Formula & Space group & System & Theory & Enthalpy of formation [eV per atom] & measured \\
\hline
V2B3 & Cmcm & - & r2SCAN & -0.84 & formation enthalpy -345.18 kJ/mol (298 K) \\
orthorhombic ordered ScOCl$_{0.5}$Br$_{0.5}$ & Pmm2 & sheet, 1 layer & r2SCAN+D3(BJ) & -3.22 & - \\